When Os replacing Mg (Os_Mg) in MgO (total magnetic moment 2 μB for q = +2 and 1 μB for q = +1) is calculated with HSE06, the transition level above valence band (+2/+1) is 2.50 eV and the transition level below conduction band (+2/+1) is 4.04 eV.

When the Si–O bond-breaking reaction of the SiO2 model cluster Si(OSiH3)3-OSiH3 with HF and HCl in water (3 additional explicit water molecules, 1 M preassociated etchant, associative pathway) is calculated with ωB97M-V/SMD//B3LYP-D4 (remark: this method missed its lab check), the electronic energy of the product complex relative to the separated reactants is -50.7 kJ/mol.

We ran r²SCAN on r²SCAN+rVV10 geometries on a β-Ga2O3(100) slab in vacuum (6 cation layers, bulk space group C2/m) (Miller-indexed on a 12.2 × 3.0 × 5.8 Å cell, 2×1 surface supercell, no adsorbates, 1 Al replacing Ga per 35 Å² cell in the first subsurface cation layer) (remark: the same calculation in r2SCAN+rVV10 missed its lab check) and found that its segregation energy from the film's middle (negative if favorable) is 0.000 eV per Al.

We ran r²SCAN on Zr replacing Sc next to Mg replacing Sc (Zr_Sc–Mg_Sc) in cubic Sc2O3 (space group Ia-3, No. 206) (q = 0, Sc sites with Sc–O = 2.12 Å (×6) and Sc–O = 2.08–2.16 Å (×6), respectively) (remark: such values missed their lab check, which had only other elements) and found that its initial-state Sc 2p binding-energy shift from the perfect crystal (one atom 2.8 Å from the defect's centre) is -0.02 eV, its initial-state Sc 2p binding-energy shift from the perfect crystal (mean over 2 atoms 4.2 Å from the defect's centre) is -0.13 eV and its initial-state Sc 2p binding-energy shift from the perfect crystal (one atom 4.8 Å from the defect's centre) is -0.14 eV.